Calculated properties

With r2SCAN+U, we obtain for Mg2CoTa2O8 (C2/c) a bulk modulus of 156 GPa.

Calculations on Sm2Tl (Pmmn) with r2SCAN yield a perceptual lightness L* of 76, a CIELAB a* of -1, a b* value of 4 and a C* value in CIELAB color space of 4.